DFT results

compound & symmetry & functional & result \\
\hline
CaScZn$_{4}$ & #47 & r²SCAN & mean Bader charge (Ca) 1.32 e; mean Bader charge (Sc) 1.53 e; mean Bader charge (Zn) -0.71 e \\
Ba$_{3}$Cu$_{3}$Ga$_{8}$ & #71 & r²SCAN & mean Bader charge (Ba) 1.16 e; mean Bader charge (Cu) -0.32 e; mean Bader charge (Ga) -0.31 e \\
CaO$_{6}$Pb$_{2}$Te & #14 & r²SCAN & mean Bader charge (Ca) 1.61 e; mean Bader charge (Pb) 1.40 e; mean Bader charge (Te) 3.42 e; mean Bader charge (O) -1.31 e \\
CsRb2KV2O7 & C2/m & r²SCAN & mean Bader charge (Cs) 0.87 e; mean Bader charge (Rb) 0.88 e; mean Bader charge (K) 0.88 e; mean Bader charge (V) 2.22 e; mean Bader charge (O) -1.13 e \\
ZrNiAl2 & R-3m & r²SCAN & mean Bader charge (Zr) 1.27 e; mean Bader charge (Ni) -2.47 e; mean Bader charge (Al) 0.60 e \\
AgLa$_{6}$Rh$_{4}$ & #63 & r²SCAN & mean Bader charge (La) 1.26 e; mean Bader charge (Rh) -1.56 e; mean Bader charge (Ag) -1.30 e \\
Al$_{8}$Hf & #139 & r²SCAN & mean Bader charge (Hf) 0.64 e; mean Bader charge (Al) -0.08 e \\
Mg5Ni6In & Cmmm & r²SCAN & mean Bader charge (Mg) 1.57 e; mean Bader charge (Ni) -1.30 e; mean Bader charge (In) -0.01 e \\